Compound & Symmetry & System & Functional & Remark & Result \\
\hline
1T-PtS2 & P-3m1 & - & DFT-HSE06 & - & calculated minimum vertical gap between the valence and conduction bands 1.68 eV \\
InAsO4·H2O & P-1 & - & DFT-r2SCAN & - & volume per atom 11 Å³ per atom \\
ThRe2B2 & Fddd & - & DFT-r2SCAN & - & ρ 13.40 g cm⁻³; formation energy with respect to competing phases 60 meV atom⁻¹; cohesive energy of the solid 6.94 eV/atom; DOS at the Fermi level 0.64 per eV per atom \\
NbN on nitride planes Al·Al·Al·Al·Ga·Al·Al·Al·Al·Al·Ga·Al on GaN at −1.3% strain, In in channel plane 2 & - & - & DFT-PBEsol & planes in order from the GaN & carrier density per unit area 22.5 10¹²/cm²; barrier height (mean) 1.54 eV; buckling height of the least buckled nitride plane 0.57 Å; electron gas depth 3.59 Å; subband energy separation 0.970 eV \\
half-Heusler VNiSb & - & (311) facet & RPBE & - & C adsorption energy (RPBE) 2.14 eV; O adsorption energy (RPBE) -0.92 eV; RPBE adsorption energy of C relative to that of O 3.06 eV \\
Sr3H2(BH4)2F2 & P21/c & - & DFT-r2SCAN & - & volume per atom 11 Å³ per atom \\
HfMoRu2P2 & P21/m & - & DFT-PBEsol & - & magnetic moment 0.0 μ_B/atom \\
TiSnO4 & I41md & - & DFT-r2SCAN & - & volume per atom 11 Å³ per atom \\
ThOsIrSi2 & P4/nmm & - & DFT-r2SCAN & - & ΔH_f -1.0 eV/atom \\
SrPb(BO3)2 & R-3 & - & r²SCAN+rVV10 & - & average electron effective mass 0.92 m₀ \\
KCd2Zn2P3 & R-3m & - & DFT-r2SCAN & - & ΔH_f -0.4 eV/atom \\
Tc2H & P-3m1 & (01-11) facet & r²SCAN+rVV10 & - & electron work function 4.8 eV \\
VV⁰ in 3C-SiC with Sn at two back sites & - & - & r²SCAN energies of spin-polarised determinants & - & triplet-to-singlet excitation energy 0.18 eV \\
Zr2CBr2 & P-3m1 & - & rev-vdW-DF2 & - & magnetic moment 0.0 μ_B/atom \\
Sr2MnFeO6 & P4/mmm & - & DFT-r2SCAN & - & volume per atom 11 Å³ per atom \\
Eu2Pd2In & C2/c & - & DFT-r2SCAN & - & ρ 8.69 g cm⁻³; formation energy with respect to competing phases -16 meV atom⁻¹; cohesive energy of the solid 3.76 eV/atom; DOS at the Fermi level 0.65 per eV per atom \\
ThAu2Hg & Cmcm & - & DFT-r2SCAN & - & ρ 15.24 g cm⁻³; cohesive energy of the solid 3.92 eV/atom; DOS at the Fermi level 0.458 per eV per atom \\
Ag11Bi & C2/m & - & DFT-PBEsol & - & magnetic moment 0.0 μ_B/atom \\
Cu deposited on strained Pd(100) (ε = −2%) at 400 K with a flux of 2 ML/s & - & - & PBE hop and exchange barriers with kinetic Monte Carlo & - & proportion of atoms entering the seed by place exchange 0.0 % \\
TaON & P213 & (110) surface & DFT-r2SCAN & - & IP 6.5 eV \\
Si: silicon with 1 B and 2 P added, and 2 Si removed, in charge state +1, structure 8b920b & - & - & DFT-r2SCAN & - & energy referenced to the starting point -0.45 eV \\
LiLu2Os & Fm-3m & spin-paired calculation & r²SCAN+rVV10 & - & volume per atom 19 Å³ per atom \\
Hf2Nb3Ge4 & Pnma & interstitial H & DFT-r2SCAN & - & binding energy of an extra hydrogen atom to the host lattice -0.22 eV; excess volume of the cell with one added H atom over the pristine cell 1.5 Å³; change in total magnetization of the cell upon insertion of one H atom 0.00 μ_B \\
Ra3CoScO6 & Aea2 & - & DFT-r2SCAN & - & ρ 7.58 g cm⁻³; cohesive energy of the solid 5.38 eV/atom \\
NaHf4Ru3Au2 & P4/mmm & - & DFT-r2SCAN & - & ΔH_f -0.7 eV/atom \\
TlBi2O4Cl & P4/mmm & - & r²SCAN+rVV10 & - & magnetic moment 0.0 μ_B/atom \\
1T-ZrTe2 & P-3m1 & - & optB86b-vdW & - & magnetic moment 0.0 μ_B/atom \\
NaBH3 & C2/m & - & PBE0 & - & magnetic moment 0.0 μ_B/atom \\
AlGe6VO16 & Pmmm & - & r²SCAN+rVV10 & - & K_0 252 GPa \\
Rb3Cu3As2 & P63mc & - & DFT-HSE06 & - & calculated minimum vertical gap between the valence and conduction bands 2.15 eV \\
DyCoSi3 & I4mm & - & DFT-r2SCAN & 4f moments left out & magnetic moment 0.0 μ_B/atom \\
TbCoGe2 & Cmcm & (010) facet & PET-MAD, on a structure that it relaxed and DFT didn't & - & carbon adatom adsorption energy E_ad predicted by an ML potential on its own relaxed structure 2.18 eV; ΔE_ads of CH3 (ML potential for both geometry optimisation and energy) 0.51 eV; adsorption energy difference E_ads(C) − E_ads(CH3) from MLIP relaxations 1.66 eV \\